Simulation summary

additional Br atom in a-Ta$_{2}$N, average over simulation cells by r2SCAN meta-GGA (remark: not checked against measurements; a cell of the glass isn't fully settled; a most stable site has a host atom moved to another place, and a lower one may have been missed; a site's energy may be too low, if the glass itself settled; a learned potential made the glass) -> ZPE correction to the solution energy at the lowest-energy site, relative to gaseous Br$_{2}$ 0.02 eV